CrKP2S7 (space group C2)
functional: r2SCANh
band gap by r2SCANh: 2.91 eV
excess of the least direct gap over the band gap by r2SCANh: 0.05 eV

Fr5Co2O7 (space group Fmm2)
functional: r2SCANh
band gap by r2SCANh: 1.77 eV
excess of the least direct gap over the band gap by r2SCANh: 0.34 eV